- Ge₃N₄ [P6₃/m, No. 176], β-Si₃N₄ structure, (0001)[1̄21̄0] shear, other stress components relaxed: DFT-r2SCAN length of the most stretched Ge–N bond at 17.5% shear strain 1.855 Å, length of the most stretched Ge–N bond at 21% shear strain 1.867 Å, length of the most stretched Ge–N bond at 24.5% shear strain 1.893 Å, length of the most stretched Ge–N bond at 24.9% shear strain 1.903 Å
- Mo segregant at the Ta-terminated Rh(111)/WC-type TaN(0001) coincidence interface, Γ = 1/1.00 atoms/nm², 16:13 interface supercell, twisted by 13.9°, TaN lattice strained 1.5% and 1.5%: DFT-PBEsol (remark: the same calculation in r2SCAN missed its lab check; an idealized interface, with no sites tried inside the TaN; the conductor would break within itself first) effect of solute on work of separation, per solute atom, Rice-Wang (positive = cohesion-enhancing, negative = embrittling), Rh-side fracture surface carrying the solute -0.42 eV
- aqueous-phase hydrolysis of the Si-O linkage by water in the Si(OSiH₃)(OH)₂-OSiH₃ cluster representing SiO₂, 1 extra explicit H2O, pure water, associative mechanism: ωB97M-V/C-PCM//B3LYP-D4 (remark: this method missed its lab check) Gibbs free energy of activation ΔG‡ at 25 °C for the greatest climb from the reactants or any previously reached minimum 113.0 kJ/mol, log10 of the Eyring rate constant per bond (s⁻¹) in pure water at 25 °C -7.0
- atomic H adsorbed on Ir(111) precovered with 6.2 CN per nm², 1.61 nm² cell: rev-vdW-DF2 (remark: this method missed its lab check on clean surfaces; the search may have missed a lower arrangement of the layer) formation energy w.r.t. H₂ gas -0.24 eV
- near-interfacial O_i defect in an a-HfO₂/a-In₂O₃ stack, 1.7 Å into the amorphous HfO2 from interface 2, bonded to 2 In + 1 O at charge +2, bonded to 2 Hf + 1 In at charge -2, Fermi level at the VBM of amorphous In2O3, against O2 molecules: DFT-HSE06 (remark: one site in one model; its depth differs with its charge; not checked against measurements) ΔEf, charge state +1 -0.56 eV
- BP (F-43m) with 3.12% of the P atoms replaced by S (1.3×10²¹ cm⁻³), neutral dopants on a regular lattice, r2SCAN cell of the dopant-free crystal, SOC off: LAK on r²SCAN geometries (remark: not checked against measurements) EF − EC 0.280 eV
- Cl-passivated Ge(111) slab, one Cl per top Ge atom, with 9.6 Cl per square nanometre adsorbed on it, 1.25 nm² supercell: r²SCAN+rVV10 (remark: a rebuilt layer, which a real surface needn't reach) mean Bader charge of added Cl bonded to 1 Ge -0.52 e, mean bonded Cl-Ge interatomic distance, added Cl attached to 1 Ge 2.160 Å
- amorphous In-Zn oxide (In:Zn = 1:1), O atom (bonded to 1 In and 3 Zn; 3.04 Å from the defect) at interstitial H (charge -1; as a hydroxyl; nearest metals In at 2.2 Å, Zn at 2.3 Å, Zn at 2.3 Å, Zn at 2.5 Å and Zn at 2.8 Å): LAK on r²SCAN geometries (remark: such values missed their lab check; a learned potential made the glass; it may ionize in a larger cell; metals trap two of the electrons, and in HSE06 such forms are almost never as stable as charge +1) NQCC C_Q for ¹⁷O 1.79 MHz